Computed values

We ran r²SCAN on the La-Rh-Ga compound La$_3$Rh$_4$Ga$_2$ (C2/m) and found that its absorption of a small sphere in water (400 to 700 nm) is 14 μm²/μm³ and its absorption of a small sphere in water (700 to 1350 nm) is 5.5 μm²/μm³.